r2SCAN run on rhombohedral BaTiO3 [R3m], La on Ti's site finished: d_min(La–O), q = +1 = 2.24 Å, displacement of La from the lattice site in charge state +1 = 0.23 Å